First-principles data

Within r2SCAN+rVV10, the removal of one surface atom as SiH3(g) on 4H-SiC(000-1), with one H on each top C atom, after adsorbing 8.1 H per nm² (0.98 nm² cell) (remark: not checked against measurements; a rebuilt layer, which a real surface needn't reach; an upper bound; on the hexagonally stacked one of this polytype's two terraces) is found to have an energy of removal at the most favourable site found, using surface ligands where any are needed of 3.49 eV.
Within RPBE//r2SCAN+rVV10, the removal of one surface atom as SiBr3(g) on Br/Si(111), coverage 10.4 Br nm⁻², adsorbed on the clean 2×2 adatom/rest-atom reconstruction (1.53 nm² cell) (remark: not checked against measurements; a rebuilt layer, which a real surface needn't reach; an upper bound) is found to have an energy of removal at the most favourable site found, using surface ligands where any are needed of 0.76 eV.
Within RPBE//r2SCAN+rVV10, the removal of one surface atom as AsF3(g) on initially bare GaAs(110), after adsorbing 3.0 F per nm² (1.35 nm² cell) (remark: not checked against measurements; a rebuilt layer, which a real surface needn't reach; an upper bound) is found to have an energy of removal at the most favourable site found, using surface ligands where any are needed of 3.03 eV.